Computed values

Within DFT-PBE, the NiBi₂(0 0 1) surface [C2/m] (16.4 Å film) is found to have a mean distance to the closest neighbouring atom of 2.674 angstrom, a film thickness measured between the outermost atomic centers of 14.22 angstrom and a separation of the closest pair of atoms of 2.573 angstrom.
An atomically thin sheet of SnSb₂Te₄ [R3̄m] (1 layer) was studied in r2SCAN+rVV10, where its energy of cleavage equals 0.33 J/m².
the MgCd₂Se₃(101̄0) surface [P6₃mc] (3.8 Å film) was studied in revPBE (remark: doubtful: it includes the strain energy of another functional's geometry), where its E_surf equals 0.24 J/m².
A neutral Ga-on-As antisite (site 1 of 5) in Ga4AlAs5 [R3m] (30-atom cell) was studied in DFT-PBE, where its average displacement of first-nearest-neighbor atoms away from the defect site equals -0.001 angstrom and its maximum host-atom displacement Δr_max equals 0.052 angstrom.
Within DFT-PBEsol, Zn substituting for Cu (site 1 of 2) in Cu3AsSe4 [I-42m] (1 in 12) is found to have an energy of substitution of -0.59 eV.
N-site F (FN) (next to 2 Hf and 4 Zr) in HfZrN₂ [P4/mmm] (under +1% of biaxial strain in the (001) plane, 1 in 16) was studied in DFT-PBEsol, where its lattice constant a equals 3.232 angstrom, its unit-cell parameter c equals 4.541 angstrom, its mean dopant–neighbour distance over the 6 closest atoms equals 2.463 angstrom and its volumetric strain based on volume per atom equals 0.753 %.
Cu2CdSn [P-6m2] was studied in MACE-MPA-0 (machine-learned potential), where its polycrystalline shear modulus in the Voigt-Reuss-Hill approximation equals 15.30 GPa, its modulus of elasticity (Hill average) equals 42.66 GPa, its c11 equals 81.34 GPa, its c12 equals 68.52 GPa, its c13 equals 48.82 GPa and its c33 equals 111.0 GPa.
Within DFT-PBE, Zn-site Cu (CuZn) (site 1 of 5) in MgZn₅O₆ [Cm] (1 in 15) is found to have a net spin magnetization integrated over the cell of 1 μ_B and a largest atomic spin magnetic moment of 0.564 μ_B.
Within SevenNet-0 (machine-learned potential), a neutral missing F atom (VF) (site 1 of 2) in Y₂PF₃ [Cmmm] (24-atom cell, from the pure elements) is found to have a formation enthalpy of 5.56 eV.
Within DFT-PBE, Au substituting for Zn (site 2 of 2) in Zn2InAl3O8 [Cm] (1 in 4) is found to have an energy of substitution of 4.78 eV.
Within DFT-PBE, the NbMn(101̄0) surface [R3̄m] (3.4 Å film) (remark: doubtful) is found to have a work function of 4.31 eV.
Within optB88-vdW, an atomically thin sheet of Ga₂SeS [P3m1] (1 layer) is found to have a calculated direct gap Eg,dir of 2.432 eV.
SnGeC2 [R3m] was studied in PET-OMAD-S (machine-learned potential), where its V/N equals 13.9 Å³/atom.
Pt3Ni4 [C2/m] was studied in MEAM (force field), where its min. optical phonon freq. at Γ (imag. as negative) equals 95.41 cm^-1.
A neutral H vacancy (site 2 of 2) in LaYH6O6 [P-6] (28-atom cell) was studied in DFT (r2SCAN), where its net spin magnetization integrated over the cell equals 1 μ_B and its largest atomic spin magnetic moment equals 0.696 μ_B.
the sodium bismuth fluoride(112̄0) surface [R3̄m] (4.0 Å film) was studied in HSE06@PBE, where its calculated band gap Eg equals 6.02 eV.